Computed values

[r²SCAN] amorphous InGaZnO4 of low density (4.75 g/cm³), O atom (bonded to 1 Ga and 2 Zn at 1.85 to 1.95 Å), defect-free, quenched sample 8 (remark: such values missed their lab check; a learned potential made the glass): ¹⁷O QCC (C_Q) = 4.67 MHz, quadrupolar asymmetry parameter η_Q = 0.39